Calculated properties

Formula & System & Functional & Remark & Transition-state energy relative to that on the clean surface, both referenced to the gas phase [eV] \\
\hline
reaction Ru(hfac)2(CO)2* → Ru(CF3C(O)CC(CF3)O)(hfac)(CO)2* + H* on Ru(0001) precovered with 12.6 Si per nm² & 1.59 nm² cell, hfac: hexafluoroacetylacetonate & rev-vdW-DF2 & this method missed its lab check on clean surfaces' barriers; the layer has a lower arrangement that the search missed; the layer rearranges into a lower form than its reference; the search may have missed a lower arrangement of the layer; the clean surface was searched harder than the layer & 1.56 \\
the reaction CH3CH2OH* → CH3CH2O* + H* on Mo(110) precovered with 2.3 (Cp) per nm² & 1.75 nm² cell & r²SCAN+rVV10//rev-vdW-DF2 & the same calculation in rev-vdW-DF2 missed its lab check on clean surfaces' barriers; the clean surface's cell may differ in width & 0.21 \\